Calculations on a free-standing (101) slab of polar orthorhombic (Pca21) HfO2 with 8 cation layers (polar axis c, with 4 H2O taken up on each face per 36 Å² cell) with r2SCAN+rVV10 (remark: not checked against measurements; it may have no barrier to the lower form; some molecules are loosely bound and turn easily; sensitive to the arrangement of H; only metastable) yield an E_vac(P+ face) − E_vac(P− face) of -1.37 eV.